First-principles data

| Compound | Symmetry | Theory | Calculated bandgap [eV] |
|---|---|---|---|
| LaNi₃Ag₂ | Cmmm | HSE06 | 0.0 |
| ZrMo₂SiC₄ | P3m1 | PBEsol+DMFT | 0.0 |